Simulation summary

a single Al adatom on the Al_0.75Pb_0.25 surface alloy on Al(111) (alloyed in the top layer only) was studied in transition-state theory on PBEsol (remark: not checked against measurements; the adatom is metastable, as it's lower once it enters or rearranges the surface; the added element's arrangement is assumed; the prefactor is assumed, and may be tenfold off), where its hop frequency per pathway in the easiest direction at 25 °C equals 350 s⁻¹, its hop frequency per pathway in the easiest direction at 100 °C equals 51000 s⁻¹, its hop frequency per pathway in the easiest direction at 250 °C equals 1.6e+07 s⁻¹ and its hop frequency per pathway in the easiest direction at 400 °C equals 4.1e+08 s⁻¹.
Within r2SCAN with HSE06 band edges + a polaron self-interaction correction, strontium on the hafnium site in zircon-type HfSiO₄ (remark: a charge may not be stable; the host's gap may be too narrow; the carriers probably lie mostly on the host's atoms) is found to have a (-/2-) level relative to the valence band maximum of 1.37 eV and a (-/2-) level's depth below the conduction band minimum of 5.88 eV.